{"compound": "NbOS", "system": "sheet, two layers, parallel, O over a hollow", "method": "optB86b-vdW", "mean density of states in a window of roughly ±0.2 eV centred on EF [states/eV per atom]": 1.199}
{"compound": "niobium disulfide (NbS₂)", "system": "isolated sheet", "method": "rev-vdW-DF2", "mean density of states in a window of roughly ±0.2 eV centred on EF [states/eV per atom]": 0.923}
{"compound": "tantalum disulfide (TaS₂)", "system": "isolated sheet, bilayer, 180° twist, S on top of S", "method": "PBE+D3(BJ)", "mean density of states in a window of roughly ±0.2 eV centred on EF [states/eV per atom]": 0.748, "interlayer binding energy of the bilayer [J m-2]": 0.365}